Ir(111), with a quarter layer of O in fcc hollows (2×2), surface Ir atom (bonded to 9 Ir, and to C of the adsorbate; 1.2 Å below the adsorbate-free surface's top heavy atom) beside intact adsorbed CH3, coverage 0.98 per nm²; RPBE ΔSCF on r2SCAN+rVV10 geometries; binding energy of the Ir 4f7/2 photoemission line (zero at the Fermi level, calibrated using one measured line): 60.37 eV; XPS chemical shift of Ir 4f7/2 from the substrate component: -0.44 eV